First-principles data

Within r2SCAN, Lu2Ac3Al3O12 in Ia-3d is found to have a volume of 14 Å³/atom.

Ge2P2Se6 in R-3, rhombohedral was studied in r2SCAN+rVV10, where its volume equals 25 Å³/atom.